DFT-PBEsol predicts that Zr2Ta3Ir [P63/mmc, #194] (remark: without LO-TO splitting) has a highest phonon wavenumber at q = 0 (without LO–TO splitting) of 247 1/cm.
SevenNet-l3i5 (machine-learned potential) predicts that Ti2Mo2N3 (100) [I4/mmm, #139] (slab thickness = 6.3 Å) has a surface formation energy of 1.5 J/m2.
DFT-r2SCAN predicts that palladium replacing tin in NiAs-type AuSn (x_Pd = 12.5%) has an electronic density of states near the Fermi level (within about 0.4 eV) of 0.375 states/eV per atom.
DFT-r2SCAN predicts that Ga substituting for Si in SrZnSi [P63/mmc] (1 in 8) has an electronic density of states near the Fermi level (within about 0.4 eV) of 0.261 states/eV per atom.
BEEF-vdW predicts that neutral hydrogen in an interstitial position in UBC [Cmcm, #63] (24-atom cell, μi = μi(pure element)) (remark: doubtful: it includes the strain energy of another functional's geometry) has a formation energy of 0.4 eV.
r2SCAN+SOC predicts that As substituting for P in Pa3P4 [I-43d] (1 in 16) has an electronic density of states near the Fermi level (within about 0.4 eV) of 1.461 states/eV per atom.
PBEsol+DMFT predicts that CrRu2Zn [P4/mmm, #123] has a max. long-lived d moment (PM state) of 0.586 μB and a largest instantaneous d-electron local moment of 2.043 μB.
DFT-HSE06 gives mercury replacing sodium in K2NaAlP2 [Ibam, #72] (x_Hg = 10%) a calculated widest gap in the density of states around EF of 1.072 eV, a total spin moment per cell of 1 μB and a max. atomic spin moment ms of 0.179 μB.
vdW-DF3-opt1 gives HfTi3C2 [P63/mmc, #194] an electronic density of states near the Fermi level (within about 0.4 eV) of 0.650 states/eV per atom.
DFT-r2SCAN predicts that TaPt (110) [Pmma, #51] (slab thickness = 9.5 Å) has an electronic density of states near the Fermi level (within about 0.2 eV) of 0.900 states/eV per atom.
DFT-r2SCAN predicts that V4AuC2S (11-20) [P-6m2, #187] (slab thickness = 4.5 Å) has an electronic density of states near the Fermi level (within about 0.2 eV) of 0.719 states/eV per atom.
DFT-r2SCAN gives a neutral N vacancy (site 1 of 5) in TaNb3VN5 [Amm2] (50-atom cell) an electronic density of states near the Fermi level (within about 0.4 eV) of 0.185 states/eV per atom.
DFT-r2SCAN gives sodium replacing lithium in Li2Cu2TeO6 [C2/m, #12] (on 1 of 8 sublattice sites) an a of 5.708 angstrom, a b lattice parameter of 8.603 angstrom, a unit cell dimension c of 5.435 angstrom, an average bond length at the dopant site (4 nearest neighbors) of 2.247 angstrom and a volume change per atom of 2.237 %.
MS-B86bl predicts that Ti2PdS6 [P-1, #2] (remark: doubtful) has a hole effective mass (harmonic mean over directions) of 1.059 m0.
SevenNet-l3i5 (machine-learned potential) predicts that Ti2TaMo3 (11-20) [P3m1, #156] (slab thickness = 6.8 Å) has a surface formation energy of 2.0 J/m2.
DFT-r2SCAN gives InPd4Sb3 (100) [Imm2, #44] (slab thickness = 8.1 Å) an electronic density of states near the Fermi level (within about 0.2 eV) of 0.563 states/eV per atom.